DFT results

Compound	Symmetry	Theory	Remark	Mixing enthalpy with respect to Cmcm VO$_2$ and Cmcm NbO$_2$ [meV/atom]
NbV$_3$O$_8$	C2/m, No. 12	PBEsol	doubtful: the cell and its end members may not have kept one structure	-15.74